Calculated properties

PbSnI2Br2, atomically thin sheet; PBEsol; electron affinity (EA): 4.16 eV
InGaAl2O6 in R3; PBE+D3 (remark: doubtful); hole effective mass (harmonic mean over directions): 1.708 m_0
In2GaAl2PAs4 in Cm; PET-OMAD-S (machine-learned potential); incompressibility: 63 GPa
CuAu-ordered InGaP2 in P-4m2; PBEsol+D3; Hill-averaged shear modulus G_H: 39.17 GPa; Young's modulus (Voigt–Reuss–Hill average): 100.9 GPa; ΔE_mix vs. F-43m InP and F-43m GaP: 17.43 meV/atom; Hill-averaged Poisson ratio: 0.288; polycrystalline P-wave velocity: 5.377 km s⁻¹; speed of sound (shear waves, polycrystal): 2.933 km s⁻¹